First-principles data

compound & space group & system & functional & surface energy [J/m²] \\
\hline
D011 nickel trialuminide (010) surface & - & 7.4 Å thick & PBE & 1.56 \\
PtNiGeSi & P21/m & (010) surface, 7.0 Å film & PBEsol & 1.72 \\